Simulation summary

Within DD-r2SCANH, rhombohedral BSe (space group R-3m, rhombohedral) is found to have a theoretical band-gap energy of 2.8 eV.

tetragonal Al2B3N5 (space group I-4m2, tetragonal) (at 2 GPa) was studied in PET-MAD-S 1.6 (machine-learned potential), where its V/N equals 7 Å^3/atom.

rhombohedral PtPb4S4Se (space group R-3m, rhombohedral) was studied in PBEsol, where its Hill shear modulus equals 14.32 GPa, its Young's modulus E in the Hill approximation equals 40.24 GPa, its C11 equals 81.88 GPa, its C12 equals 67.65 GPa, its C13 equals 63.76 GPa and its C33 equals 82.88 GPa.

Within PBEsol, RbNaCdSe2 (space group I-4m2) is found to have a C13 of 10.86 GPa, a C33 of 32.64 GPa, a C44 of 4.80 GPa, a νH of 0.302, a polycrystalline P-wave velocity of 2.793 km/s and a transverse acoustic velocity vT in polycrystalline form of 1.487 km/s.